DFT results

CCSD(T)//ωB97X-D3(BJ) predicts that the gas-phase dissociative electron attachment e⁻ + SiH2(SMe) → SiH(SMe) + H⁻ (remark: not checked against measurements) has a thermochemical threshold energy at 0 K of 1.49 eV. r²SCAN+rVV10 predicts that Ni on free-standing pristine 1L 1H-MoS2 under +6% biaxial strain (tensile) (at the highest point of the minimum-energy path through the sheet) has a distance from the sheet's mid-plane of 0.00 Å, a Bader charge of Ni of 0.23 e, a Hirshfeld moment of Ni of 0.00 μB, a net spin moment of 0 μB, a shortest Ni-Mo distance of 2.28 Å and a shortest Ni-S distance of 2.47 Å. ωB97M-V//PBE0-D3(BJ) predicts that gaseous [V(NCO)4]2 (remark: a ground state's spin is unsure) has a ground-state spin multiplicity of 3. HSE06 (relaxed in HSE06) predicts that oxygen vacancy in amorphous indium–gallium–zinc oxide (In:Ga:Zn atomic ratio 3:1:2) (realization no. 4 of the 168-atom cell, electron chemical potential at the CBM, atomic reference ½O2) (remark: a learned potential made the glass; not checked against measurements; corrected for the glass's own relaxation) has a lowest formation energy plus long-range migration barrier (charge +2) of 3.12 eV. LAK on r²SCAN geometries predicts that an H atom (neighbours Ga at 1.62 Å (which has 2 O), Zn at 1.75 Å (4 O); nearest O at 2.21 and 2.47 Å) at an O vacancy holding one H (charge -1; as H on metal; the missing O was bonded to 1 In, 1 Ga and 1 Zn; nearest metals In at 1.5 Å, Ga at 1.6 Å, Ga at 2.6 Å, Ga at 3.5 Å and Ga at 3.6 Å) in InGaZnO4 with an amorphous structure (remark: such values missed their lab check, which had only other elements; a learned potential made the glass; the structure isn't a minimum in HSE06; metals trap two of the electrons, and in HSE06 such forms are almost never as stable as charge +1) has a quadrupole coupling C_Q of ²H of 0.079 MHz and a field-gradient asymmetry η of 0.33. r2SCAN predicts that one fluorine atom introduced into the amorphous TiN structure (mean across simulation cells, at the energetically most favorable site) (remark: a most stable site has a host atom moved to another place, and a lower one may have been missed; a learned potential made the glass) has a distance from F to the nearest host atom of 2.06 Å and a coordination number of F of 3. optB88-vdW//rev-vdW-DF2 predicts that Mo(N(CH3)2)4(NH3) adsorbed on Mo/N-terminated β-Mo2N(001) (remark: the same calculation in rev-vdW-DF2 missed its lab check; some starts fell apart, so it may be short-lived) has a formation energy (against Mo(s), CH4(g), NH3(g) and H2(g)) of 4.38 eV. rev-vdW-DF2 gives the reaction cyclo[CCHCHCHCH]* + O* → cyclo[CCCHCHCH]* + OH* on Rh(211) a C-H distance in the transition state (breaking bond) of 1.44 Å, a H-O distance in the transition state (forming bond) of 1.19 Å, a magnitude of the transition state's imaginary frequency (rigid slab) of 1293 cm-1, a net Bader charge on the adsorbate in the transition state of -1.04 e and a zero-point correction to the forward barrier of -0.15 eV. r²SCAN ΔSCF on r²SCAN+rVV10 geometries predicts that a C atom (in C8H13Pt; bonded to H, 2 C and Pt; one of 4 alike) of reacted Pt(MeCp)Me3 (split into C8H13Pt (on Si) and CH3 (on Si)) on clean NiSi(010) surface (indexed in Pnma with b as the shortest axis) (adsorbate coverage of 0.89 per nm²) (remark: not checked against measurements; the thin slab distorts; the surface is metastable, as it has a lower form; other products may be lower) has an initial-state part of the C 1s shift (relative to C bonded to H, 2 C and Pt in gaseous Pt(MeCp)Me3, 1.43, 1.43 and 2.33 Å from its heavy neighbours, after adding the adsorbate-free surface's work function) of 1.14 eV. PBE0-D3(BJ)//ωB97X-D3(BJ) predicts that the gas-phase dissociative ionization e⁻ + HfEtCl2 → HfEtCl⁺ (rearranged) + Cl + 2 e⁻ (remark: not checked against measurements) has a thermochemical threshold energy at 0 K of 11.73 eV. r²SCAN+rVV10 predicts that the band of the bend of SiH bonded to C and two Si (mixed with the skeletal bend at C bonded to four Si; C-Si stretch of SiH bonded to C and two Cl; the higher in wavenumber of 2 such; one mode per cell) at the reacting site after the step SiH2Cl2(g) → SiHCl2* + H* (at the two atoms of one dimer (bare Si and bare C)) on bare Si(001)-2×1 (2.4 nm² supercell) (remark: the product may have lower forms) has a harmonic wavenumber of 741 cm-1. r²SCAN-D4/SMD//B3LYP-D4 with no outer waters gives the aqueous half-reaction [MoO2F2(OH)]⁻ + H⁺ + e⁻ ⇌ [MoOF2(OH)2]⁻ (remark: the same calculation in ωB97M-V/SMD missed its lab check; the method's mean absolute error on like measurements is 0.26 V) a standard reduction potential vs SHE of -0.15 V. r2SCAN gives La2CCl in R-3m (r2SCAN structure) a product ρλ of resistivity and mean free path (constant mean free path, along a) of 15.9 ×10⁻¹⁶ Ω m², a product ρλ of resistivity and mean free path (constant mean free path, along c) of 77.4 ×10⁻¹⁶ Ω m² and a product ρλ of resistivity and mean free path (constant mean free path, from the conductivity's mean over directions) of 21.6 ×10⁻¹⁶ Ω m². r²SCAN+rVV10 gives layered hexagonal AlN co-doped with 8.33 cat% Mg and 8.33 cat% Ti, held flat (no applied stress, one SQS realization with cell contents Al40Mg4Ti4N48) an effective coordination number of N of 4.7 and a mean bond length of N of 1.960 Å. r²SCAN+rVV10 gives wurtzite GaN alloyed with Sc at 25% of the cation sites (zero stress, single Ga36Sc12N48 SQS, monodomain state) (remark: not checked against measurements) a piezoelectric constant e33 of 1.52 C/m², a piezoelectric constant e31 of -0.53 C/m², a piezoelectric constant e15 of -0.27 C/m² and a piezoelectric constant e31,f of a clamped film of -1.21 C/m². r²SCAN+rVV10 predicts that the band of the symmetric N-H stretch of weakly hydrogen-bonded NH2 bonded to Al (3 modes per cell) at the reacting site after the step N-H* + HfCl4 → N-HfCl3* + HCl on AlN(10-10) with all Al on-top sites singly occupied by NH2 and all N on-top sites by H (0.9 nm² supercell) (remark: not checked against measurements; noisy force constants; the product may have lower forms) has an infrared intensity (per cell, field normal to the surface) of 14 km/mol. r²SCAN-D4//ωB97X-D3(BJ) predicts that the gas-phase dissociative electron attachment e⁻ + TiEt → Ti⁻ + C2H5 (remark: not checked against measurements) has a thermochemical threshold energy at 0 K of 1.68 eV. r2SCAN predicts that Co on Cd's site at the I2 stacking fault on (0001) in CdS in P63mc (charge 0) has a Bader charge of Co (on the site nearest the fault plane) of 0.98 e, a distance from Co to its nearest atom (on the site nearest the fault plane) of 2.332 Å, a Bader charge of Co (far from the fault) of 0.99 e, a distance from Co to its nearest atom (far from the fault) of 2.334 Å and a relaxation volume (far from the fault) of -15.5 Å³. B2GP-PLYP-D3(BJ)//ωB97X-D3(BJ) gives the gas-phase ion-pair formation e⁻ + HfMeF2 → HfMeF⁺ + F⁻ + e⁻ (remark: not checked against measurements) a thermochemical threshold energy at 0 K of 10.37 eV. r2SCAN predicts that the fcc Cu(111) / Os2Al3-type Os2Al3(110) junction (bottom-up sequence, lattice matching 12:2 (surface cells), largest strain 2.3%, in-plane rotation of close-packed rows 12° per successive crystal) (remark: an idealized interface) has a net Bader charge per area of the lower Cu of -2.5 e/nm² and a net Bader charge per area of the upper Os2Al3 of 2.5 e/nm². rev-vdW-DF2 predicts that an adlayer of SiF on Si-terminated NiSi2(111) (1.15 nm² cell) has a work function (10.4 per nm²) of 5.92 eV, a mean Bader charge per adsorbate (10.4 per nm²) of 0.07 e, a work function (12.2 per nm²) of 6.51 eV and a mean Bader charge per adsorbate (12.2 per nm²) of 0.07 e. HSE06-D3(BJ)//r²SCAN+rVV10 predicts that the reaction O-H* + O-WF5* → (O)2WF4* + HF (later ligand exchange; following O-H* + WF6 → O-WF5* + HF; the grafted W is bonded to one O of the surface) on hydroxylated α-Al2O3(0001) surface (15.3 bridging OH nm⁻²) (surface cell area 1.37 nm²) (remark: r2SCAN+rVV10 missed its lab check on barriers) has an activation barrier of 1.39 eV and a reverse barrier (from the adsorbed products) of 1.76 eV. PBEsol ΔSCF on r²SCAN+rVV10 geometries predicts that a C atom (bonded to F and 2 C, and to Hf of the surface) of intact adsorbed hexafluorobutadiene on hydroxylated (-111) face of monoclinic-phase HfO2 bearing 2.3 terminal and 2.3 bridging OH groups per square nanometer (adsorbate coverage of 0.76 per nm²) (remark: not checked against measurements; a bond of the surface opens) has a core-level C 1s binding-energy shift (relative to C bonded to 2 C and F in gaseous C4F6) of -3.18 eV. HSE06 gives a pair made of tin at the silicon position and a vacancy on the oxygen sublattice in quartz (SiO2) in #154 (charge -1, spin 1/2, about C1 symmetry, nucleus: O with 2 Si at 1.61 to 1.62 Å, 3.35 Å from the atom with the most spin) an isotropic ¹⁷O hyperfine coupling a of -15.4 MHz, an axial ¹⁷O hyperfine coupling b (A∥ = a + 2b) of -1.38 MHz, a quadrupole coupling eQVzz/h of ¹⁷O of -5.59 MHz, a field-gradient asymmetry η of 0.16, a net spin on the atom (in its Voronoi cell) of 0.027 electrons and a net s spin on the atom (in its PAW sphere) of 0.002 electrons. ωB97M-V/SMD//B3LYP-D4 predicts that Ge-Ge bond cleavage by HF in the germanium cluster model GeH(GeH3)F-GeH3 in water (associative pathway, 3 additional explicit waters, etchant concentration 1 mol/L) (remark: this method missed its lab check; ωB97M-V's barriers for Ge and SiGe are far above those from measured etch rates) has a Gibbs energy barrier at 25 °C (largest rise from the reactants or any minimum reached first) of 144.5 kJ/mol, a log10 of the Eyring rate per bond in s⁻¹ (25 °C, 1 mol/L of etchant) of -12.5 and a log10 of the second-order Eyring rate constant per bond in L mol⁻¹ s⁻¹ (25 °C, dilute limit) of -12.5. harmonic transition-state theory on optB88-vdW//rev-vdW-DF2 predicts that the reaction Ti(N(CH3)2)2N* + H* → Ti(N(CH3)2)N* + HN(CH3)2* on N/Ti-terminated TiN(100) (remark: the same calculation in rev-vdW-DF2 missed its lab check on barriers; the saddle is only one stage's, and another may be higher; DFT didn't follow the whole path) has a log10 of the forward rate constant in s⁻¹ (200 °C, per site at unit coverages) of -4.4, a log10 of the forward rate constant in s⁻¹ (300 °C, per site at unit coverages) of -1.2, a log10 of the forward rate constant in s⁻¹ (400 °C, per site at unit coverages) of 1.0 and a log10 of the backward rate constant in s⁻¹ (300 °C, per site at unit coverages) of 8.7. one-shot HSE06 on r²SCAN+rVV10 orbitals and geometries predicts that a freestanding anatase (I41/amd) TiO2 (112) slab with 6 cation layers (2 H2O(ads) per side per cell, cell area 29 Å²) (remark: this method missed its lab check; sensitive to the arrangement of H; the k-mesh can miss a band edge) has an ionisation energy (from the bulk band edge, mean of both faces) of 7.29 eV. r2SCAN predicts that C substituting for Si at the Σ5 (310)[001] symmetric tilt grain boundary in fluorite CoSi2 (replacing Si at the most open boundary site, coverage of one solute atom per 0.89 nm²) (remark: not checked against measurements) has a segregation energy from a substitutional site in bulk CoSi2 (negative if bound) of -1.64 eV. HSE06 on r²SCAN geometries predicts that rhombohedral InGaZnO4 (R3m) with Ca substituting for 25% of the Zn (3.1×10²¹ dopants per cm³) (crystalline, Ga and Zn in distinct layers, ordered neutral dopants, lattice constants fixed at pristine r2SCAN values, SOC neglected) (remark: not checked against measurements) has a dopant scattering potential for electrons (rms matrix element times cell volume, between states 1.12 Å⁻¹ apart and 2.69 eV from the band edge) of 28 eV Å³. PBEsol on r²SCAN geometries predicts that Al interstitial in carbon-doped oxide (SiCOH) with CH3:Si = 2:3 (EF = Eg/2 above the VBM) (remark: not checked against measurements; the glass is a bond-switching model) has a most stable charge state of 1 e. RPBE//rev-vdW-DF2 predicts that CH3C(O)O* → CH2C(O)O* + H* on Ir(111) precovered with 9.7 O/nm² (1.03 nm² surface supercell) (remark: not checked against measurements; the layer rearranges into a higher form than its reference, and a lower one may exist; the search may have missed a lower arrangement of the layer) has a reaction energy (each species adsorbed separately) of 1.78 eV. PW6B95-D3(BJ)//ωB97X-D3(BJ) predicts that gaseous RhCp(CO) has an energy of the triplet relative to the singlet of 2.7 kJ/mol.